Computed values

crystal & symmetry & system & functional & result \\
\hline
Mg4ZnSe5 & Cmc21 & temperature: 900, bands: hse06, carriers: holes, doping: 19 & AMSET without the carriers' screening of phonons (r²SCAN's bands fitted to HSE06's, with spin-orbit coupling) & p-type carrier mobility at 900 K computed with AMSET 2 cm² V⁻¹ s⁻¹; AMSET hole mobility along the second-best axis at 900 K 2 cm² V⁻¹ s⁻¹; POP share of the total hole scattering rate at 900 K (pure crystal) 93 %; 1/τ$_{POP}$ (holes, pure crystal, 900 K) 390.3 per ps; μ$_{p}$ from AMSET at 900 K and 10¹⁹ holes/cm³ 2 cm² V⁻¹ s⁻¹; AMSET-predicted p-type electrical conductivity at a carrier density of 10¹⁹ cm⁻³ and T = 900 K 3 S/cm \\
Ba3(CO3)Cl4 & Pnma & - & AMSET without the carriers' screening of phonons (r²SCAN's bands fitted to HSE06's, with spin-orbit coupling) & p-type carrier mobility at 900 K computed with AMSET 0.0 cm² V⁻¹ s⁻¹; p-type PF_max (AMSET, 900 K) 0.2 μW/(cm K²); AMSET-predicted Seebeck coefficient α at n$_{h}$ = 10¹⁹ cm⁻³ and T = 900 K 552 μV K⁻¹; dimensionless figure of merit at 900 K, optimized over hole concentration, for an assumed phonon thermal conductivity 0.02; AMSET hole mobility along the second-best axis at 900 K 0.0 cm² V⁻¹ s⁻¹; 1/τ$_{POP}$ (holes, pure crystal, 900 K) 3364.0 per ps \\
BeGeN$_{2}$ & Pna2$_{1}$ & - & AMSET without the carriers' screening of phonons (r²SCAN's bands fitted to HSE06's, with spin-orbit coupling) & p-type carrier mobility at 900 K computed with AMSET 5 cm² V⁻¹ s⁻¹; p-type PF_max (AMSET, 900 K) 13.9 μW/(cm K²); AMSET-predicted Seebeck coefficient α at n$_{h}$ = 10¹⁹ cm⁻³ and T = 900 K 519 μV K⁻¹; dimensionless figure of merit at 900 K, optimized over hole concentration, for an assumed phonon thermal conductivity 0.75; AMSET hole mobility along the second-best axis at 900 K 5 cm² V⁻¹ s⁻¹; 1/τ$_{POP}$ (holes, pure crystal, 900 K) 238.1 per ps \\
Ag$_{2}$ZnIn$_{2}$S$_{5}$ & C222$_{1}$ & temperature: 900, bands: hse06, carriers: holes, doping: 19 & AMSET without the carriers' screening of phonons (r²SCAN's bands fitted to HSE06's, with spin-orbit coupling) & p-type carrier mobility at 900 K computed with AMSET 2 cm² V⁻¹ s⁻¹; AMSET hole mobility along the second-best axis at 900 K 3 cm² V⁻¹ s⁻¹; POP share of the total hole scattering rate at 900 K (pure crystal) 90 %; 1/τ$_{POP}$ (holes, pure crystal, 900 K) 344.3 per ps; μ$_{p}$ from AMSET at 900 K and 10¹⁹ holes/cm³ 2 cm² V⁻¹ s⁻¹; AMSET-predicted p-type electrical conductivity at a carrier density of 10¹⁹ cm⁻³ and T = 900 K 3 S/cm \\
BiIn3S6 & P21/m & - & AMSET without the carriers' screening of phonons (r²SCAN's bands fitted to HSE06's, with spin-orbit coupling) & p-type carrier mobility at 900 K computed with AMSET 0.0 cm² V⁻¹ s⁻¹; p-type PF_max (AMSET, 900 K) 1.8 μW/(cm K²); AMSET-predicted Seebeck coefficient α at n$_{h}$ = 10¹⁹ cm⁻³ and T = 900 K 577 μV K⁻¹; dimensionless figure of merit at 900 K, optimized over hole concentration, for an assumed phonon thermal conductivity 0.15; AMSET hole mobility along the second-best axis at 900 K 0.0 cm² V⁻¹ s⁻¹; 1/τ$_{POP}$ (holes, pure crystal, 900 K) 1064.0 per ps \\
Sr$_{3}$P$_{4}$ & Fdd2 & temperature: 900, bands: hse06, carriers: holes, doping: 19 & AMSET without the carriers' screening of phonons (r²SCAN's bands fitted to HSE06's, with spin-orbit coupling) & p-type carrier mobility at 900 K computed with AMSET 1 cm² V⁻¹ s⁻¹; AMSET hole mobility along the second-best axis at 900 K 2 cm² V⁻¹ s⁻¹; POP share of the total hole scattering rate at 900 K (pure crystal) 94 %; 1/τ$_{POP}$ (holes, pure crystal, 900 K) 445.5 per ps; μ$_{p}$ from AMSET at 900 K and 10¹⁹ holes/cm³ 1 cm² V⁻¹ s⁻¹; AMSET-predicted p-type electrical conductivity at a carrier density of 10¹⁹ cm⁻³ and T = 900 K 2 S/cm \\
Ga$_{4}$SnSe$_{7}$ & Pc & - & AMSET without the carriers' screening of phonons (r²SCAN's bands fitted to HSE06's, with spin-orbit coupling) & p-type carrier mobility at 900 K computed with AMSET 1 cm² V⁻¹ s⁻¹; p-type PF_max (AMSET, 900 K) 1.4 μW/(cm K²); AMSET-predicted Seebeck coefficient α at n$_{h}$ = 10¹⁹ cm⁻³ and T = 900 K 536 μV K⁻¹; dimensionless figure of merit at 900 K, optimized over hole concentration, for an assumed phonon thermal conductivity 0.12; AMSET hole mobility along the second-best axis at 900 K 0.0 cm² V⁻¹ s⁻¹; 1/τ$_{POP}$ (holes, pure crystal, 900 K) 934.4 per ps \\
Cd5Te4S & R3m & - & AMSET without the carriers' screening of phonons (r²SCAN's bands fitted to HSE06's, with spin-orbit coupling) & p-type carrier mobility at 900 K computed with AMSET 15 cm² V⁻¹ s⁻¹; p-type PF_max (AMSET, 900 K) 8.1 μW/(cm K²); AMSET-predicted Seebeck coefficient α at n$_{h}$ = 10¹⁹ cm⁻³ and T = 900 K 347 μV K⁻¹; dimensionless figure of merit at 900 K, optimized over hole concentration, for an assumed phonon thermal conductivity 0.37; AMSET hole mobility along the second-best axis at 900 K 22 cm² V⁻¹ s⁻¹; 1/τ$_{POP}$ (holes, pure crystal, 900 K) 176.6 per ps \\
Zn2OSe & I-42d & - & AMSET without the carriers' screening of phonons (r²SCAN's bands fitted to HSE06's, with spin-orbit coupling) & p-type carrier mobility at 900 K computed with AMSET 1 cm² V⁻¹ s⁻¹; p-type PF_max (AMSET, 900 K) 7.4 μW/(cm K²); AMSET-predicted Seebeck coefficient α at n$_{h}$ = 10¹⁹ cm⁻³ and T = 900 K 608 μV K⁻¹; dimensionless figure of merit at 900 K, optimized over hole concentration, for an assumed phonon thermal conductivity 0.55; AMSET hole mobility along the second-best axis at 900 K 1 cm² V⁻¹ s⁻¹; 1/τ$_{POP}$ (holes, pure crystal, 900 K) 504.9 per ps \\
KBaSb & P-62m & - & AMSET without the carriers' screening of phonons (r²SCAN's bands fitted to HSE06's, with spin-orbit coupling) & p-type carrier mobility at 900 K computed with AMSET 2 cm² V⁻¹ s⁻¹; p-type PF_max (AMSET, 900 K) 2.0 μW/(cm K²); AMSET-predicted Seebeck coefficient α at n$_{h}$ = 10¹⁹ cm⁻³ and T = 900 K 439 μV K⁻¹; dimensionless figure of merit at 900 K, optimized over hole concentration, for an assumed phonon thermal conductivity 0.15; AMSET hole mobility along the second-best axis at 900 K 0.0 cm² V⁻¹ s⁻¹; 1/τ$_{POP}$ (holes, pure crystal, 900 K) 713.6 per ps \\
Na$_{2}$MgGeO$_{4}$ & Pc & - & AMSET without the carriers' screening of phonons (r²SCAN's bands fitted to HSE06's, with spin-orbit coupling) & p-type carrier mobility at 900 K computed with AMSET 0.0 cm² V⁻¹ s⁻¹; p-type PF_max (AMSET, 900 K) 0.5 μW/(cm K²); AMSET-predicted Seebeck coefficient α at n$_{h}$ = 10¹⁹ cm⁻³ and T = 900 K 680 μV K⁻¹; dimensionless figure of merit at 900 K, optimized over hole concentration, for an assumed phonon thermal conductivity 0.05; AMSET hole mobility along the second-best axis at 900 K 0.0 cm² V⁻¹ s⁻¹; 1/τ$_{POP}$ (holes, pure crystal, 900 K) 1601.9 per ps \\
SnP2S6 & R3 & - & AMSET without the carriers' screening of phonons (r²SCAN's bands fitted to HSE06's, with spin-orbit coupling) & p-type carrier mobility at 900 K computed with AMSET 2 cm² V⁻¹ s⁻¹; p-type PF_max (AMSET, 900 K) 7.4 μW/(cm K²); AMSET-predicted Seebeck coefficient α at n$_{h}$ = 10¹⁹ cm⁻³ and T = 900 K 587 μV K⁻¹; dimensionless figure of merit at 900 K, optimized over hole concentration, for an assumed phonon thermal conductivity 0.55; AMSET hole mobility along the second-best axis at 900 K 3 cm² V⁻¹ s⁻¹; 1/τ$_{POP}$ (holes, pure crystal, 900 K) 489.5 per ps \\